Calculated properties

r²SCAN+rVV10 predicts that an isolated slab with 6 metal-atom layers built from bulk antipolar Pbca ZrO2 in the (100) orientation (indices for (a, b, c) = (10.1, 5.3, 5.1) Å, 1 H2O(ads) per 27 Å² on each side) (remark: not checked against measurements; the bare film is only metastable; sensitive to the arrangement of H) has an ionization energy shift with respect to the bare film (referenced to the bulk band edge, average of both faces) of -0.74 eV.